DFT results

Calculations on SiMe2(NMe2)2 adsorbed on bare Co(0001) (coverage 1.19 per nm², intact) with r2SCAN+rVV10 yield a minimum N-Co distance between adsorbate N and surface Co of 2.25 Å, a largest Si-N bond length change, adsorbed minus free molecule of 0.063 Å, a largest C-N bond length change, adsorbed minus free molecule of 0.038 Å and a largest Si-C bond length change, adsorbed minus free molecule of -0.016 Å.